When carbon on the nitrogen site next to a boron vacancy defect in zinc blende boron nitride (charge -1, spin 1/2, about Cs symmetry, nucleus: B with 4 N at 1.52 to 1.59 Å, 1.52 Å from the atom with the most spin, mean of 2 alike, the higher in isotropic coupling's size of 2 such) is calculated with HSE06, the quadrupole coupling eQVzz/h of ¹¹B is -0.55 MHz, the field-gradient asymmetry η is 0.70, the net spin on the atom (in its Voronoi cell) is -0.005 electrons, the net s spin on the atom (in its PAW sphere) is -0.003 electrons and the net p spin on the atom (in its PAW sphere) is -0.009 electrons.